First-principles data

A surface Pd atom (bonded to 9 Pd, and to Mo of the adsorbate; 0.1 Å below the adsorbate-free surface's top heavy atom; one of 2 alike) beside the adsorbed product of the step MoCl5 → MoCl4* + Cl* on Pd(111) (clean surface) (adsorption density 0.95 nm⁻²) was studied in r2SCAN ΔSCF on r2SCAN+rVV10 geometries (remark: its lab check passed, but had no case like this; may be in another magnetic state; the product may have lower forms), where its initial-state part of the Pd 3d5/2 shift (relative to the substrate's own line) equals 0.41 eV.